First-principles data

| Formula | Space group | System | Theory | Result | experimental value |
|---|---|---|---|---|---|
| Sc₆SnSe₅ | C2/m | neutral Sn on the Se site (site 1 of 3), simulation box of 36 atoms | PBEsol | average DOS within approximately ±0.4 eV of the Fermi level 0.463 states/eV per atom | - |
| MgZrIrCo | F-43m | Ni incorporated on the Co sublattice, 1 of 8 replaced | PBEsol | average DOS within approximately ±0.4 eV of the Fermi level 0.478 states/eV per atom; spin polarization near E_F 3.25 %; highest spin moment of any atom 0.213 μB | - |
| Nb₂Ru | P-3m1 | neutral Nb-site vacancy (next to 3 Nb and 5 Ru), simulation box of 54 atoms | r2SCAN+SOC | average DOS within approximately ±0.4 eV of the Fermi level 0.579 states/eV per atom | - |
| Cu₃Sn | P6₃/mmc | Au incorporated on the Sn sublattice, 25% Au doping | HSEsol | average DOS within approximately ±0.4 eV of the Fermi level 0.218 states/eV per atom | - |
| Ti₃Pd₅ | P4/mmm | Cd incorporated on the Pd sublattice (next to 5 Pd and 5 Ti), 10% Cd doping | r2SCAN | average DOS within approximately ±0.4 eV of the Fermi level 0.718 states/eV per atom | - |
| alpha-NbPd₃ | - | Cd incorporated on the Nb sublattice, 1 of 9 replaced | rev-vdW-DF2 | average DOS within approximately ±0.4 eV of the Fermi level 0.531 states/eV per atom | - |
| CoNi₅Si₆ | Pmm2 | neutral Ni on the Co site, simulation box of 48 atoms | r2SCAN | average DOS within approximately ±0.4 eV of the Fermi level 0.240 states/eV per atom | - |
| Ni₂AgIn | P-6m2 | - | LDA | average DOS within approximately ±0.4 eV of the Fermi level 0.985 states/eV per atom | - |
| hP12-WB₂ | - | Y incorporated on the W sublattice, 6.25% Y doping | HSE06 | average DOS within approximately ±0.4 eV of the Fermi level 0.214 states/eV per atom | - |
| AgSO₄ | P-1 | P incorporated on the S sublattice, 1 of 6 replaced | HSE06 | average DOS within approximately ±0.4 eV of the Fermi level 0.239 states/eV per atom | - |
| MgMnSn | P4/nmm | Zn incorporated on the Mg sublattice, 1 of 8 replaced | GAM | average DOS within approximately ±0.4 eV of the Fermi level 0.573 states/eV per atom; spin polarization near E_F -38.54 %; total spin moment m_s of the cell 30.01 μB; highest spin moment of any atom 3.799 μB | - |
| La₃Cu | P4/mmm | - | PBEsol | average DOS within approximately ±0.4 eV of the Fermi level 1.270 states/eV per atom | - |
| Cu₁₄ZnGe | Amm2 | neutral Cu-site vacancy (site 4 of 7), simulation box of 48 atoms | SG4 | average DOS within approximately ±0.4 eV of the Fermi level 0.310 states/eV per atom | - |
| Mo₂RhPt | P4/mmm | - | HSE06 | average DOS within approximately ±0.4 eV of the Fermi level 0.500 states/eV per atom | - |
| TiNbSi2As2 | P4mm | neutral Si vacancy, 24-atom cell | TM | average DOS within approximately ±0.4 eV of the Fermi level 0.381 states/eV per atom | - |
| RuRhAl₁₂ | Amm2 | neutral Rh-site vacancy, simulation box of 56 atoms | PBEsol | average DOS within approximately ±0.4 eV of the Fermi level 0.341 states/eV per atom | - |
| WIr₂In | P4/mmm | Ag incorporated on the In sublattice, 1 of 8 replaced | PBEsol | average DOS within approximately ±0.4 eV of the Fermi level 0.484 states/eV per atom | - |
| WRh₂ | Fmmm | - | HISS+SOC | average DOS within approximately ±0.4 eV of the Fermi level 0.496 states/eV per atom | - |
| Lu₃ScNi₂Ga₂ | I4mm | - | r2SCAN | average DOS within approximately ±0.4 eV of the Fermi level 0.521 states/eV per atom; mixing energy relative to Sc₂NiGa and Lu₂NiGa in the P4/mmm structure 4.990 meV/atom | - |
| VWMoRu | F-43m | neutral Mo-on-W antisite, 32-atom cell | PBEsol | average DOS within approximately ±0.4 eV of the Fermi level 1.010 states/eV per atom | - |
| BaNb7O9 | P4/mmm | Zr substituting for Nb (site 3 of 3), 1 in 14 | HSE06 | average DOS within approximately ±0.4 eV of the Fermi level 0.152 states/eV per atom | - |
| CrPt | P4/mmm | - | PBEsol | average DOS within approximately ±0.4 eV of the Fermi level 1.170 states/eV per atom; spin polarization near E_F 24.26 %; highest spin moment of any atom 0.731 μB | CrPt (CuAu (L1_0) type, P4/mmm): ordered moment 2.24 μB (for Cr, 298 K, neutron diffraction) |
| Hf3Ti5N8 | R-3m | - | AM05 | average DOS within approximately ±0.4 eV of the Fermi level 0.381 states/eV per atom | - |
| TiP-type MoC | - | vanadium incorporated on the Mo sublattice (site 1 of 2), 1 of 16 replaced | r2SCAN | average DOS within approximately ±0.4 eV of the Fermi level 0.445 states/eV per atom | - |